Calculated properties

| Compound | System | Functional | Remark | Rice-Wang strengthening energy per solute atom (positive = strengthening, negative = embrittling), solute in its most stable site on either fracture surface [eV] |
|---|---|---|---|---|
| Cu (fcc) sigma-3 (111)[1-10] symmetric tilt grain boundary containing Pd | one solute per 0.66 nm² of boundary area | GGA-PBEsol | only its sign in r2SCAN was checked against measurements | -0.16 |